First-principles data

Fd-3m Si(100) on Fm-3m MgSe(100) | r²SCAN+rVV10 | interface separation energy: 0.826 J m⁻² | shortest distance across the interface: 2.72 Å | interface dipole: 1.33 eV
Na5NpO6(010) covered by KBr(110) | r²SCAN+rVV10 | interface separation energy: 0.387 J m⁻² | shortest distance across the interface: 2.74 Å | interface dipole: 1.03 eV